Al3Cu4Te7 (Imm2) by r2SCAN → shear modulus 23 GPa, Young's modulus 60 GPa
Si2ThY (P21/m) by r2SCAN → net moment 0.00 μB per atom